DFT results

crystal; symmetry; case; method; remark; result
ZrTaFe₇; Cm, no. 8; -; PBEsol; -; "density 9.698 g/cm³; mean distance to the nearest neighbour 2.404 Å; lattice constant a 4.590 Å; lattice constant b 8.342 Å; lattice constant c 6.351 Å; β of the conventional cell 111.0 °"
IrCoAl₂; P4/mmm, no. 123; using the IrCoGa₂ cell parameters; WC; -; net magnetic moment 0.05 μB/atom
MnCoPtAu₆; Cm, no. 8; -; SevenNet-0 (machine-learned potential); -; volume 16.7 Å³/atom
FePd4Ni4; C2/m; -1% biaxial strain in the (100) plane; r2SCAN; -; volume 12.7 Å³/atom
CoVO₃F; Cmc2₁, no. 36; -; r2SCAN; -; net magnetic moment 0.00 μB/atom
BaZr₄O₉; Pmmn, no. 59; -; PBEsol; doubtful; mean electron effective mass 2.60 m_e
Sr2AlNbO6; Fm-3m; +3.6% uniaxial strain along [111]; LDA; -; mean electron effective mass 0.86 m_e
CrRh2Pb; I4/mmm; +2% biaxial strain in the (001) plane; PBEsol+DMFT; -; "largest lasting moment of a d shell in the paramagnet 3.878 μB; largest instantaneous moment of a d shell 4.045 μB"